First-principles data

Task: estimate the HSE06+D3 result for Ru2TiGe (Fm-3m).
Answer: E_f -1.08 eV per atom

Q: What does DFT-LDA give for chalcopyrite copper aluminium ditelluride?
A: The E_f is -0.30 eV per atom.

Task: estimate the HSE06+D3 result for cubic strontium dichloride.
Answer: E_f -2.85 eV per atom
Experiment gives it a formation enthalpy of -828.4 kJ/mol, or -2.862 eV/atom (298 K).

Q: What does r²SCAN0 give for RbInS2 (rubidium indium sulfide) (C2/c)?
A: The E_f is -1.24 eV per atom.

Task: estimate the r2SCAN meta-GGA result for EuIrGe3 (I4mm).
Answer: E_f -0.64 eV per atom

Q: What does revPBE give for α-SnS (Pnma)?
A: The E_f is -0.40 eV per atom.
As measured, it has a formation enthalpy of -100 kJ/mol (298 K).

Task: estimate the AM05 result for Tl2TeI6 (P21/c).
Answer: E_f -0.35 eV per atom

Q: What does r²SCAN0 give for KEuGeS4 (P21)?
A: The E_f is -1.33 eV per atom.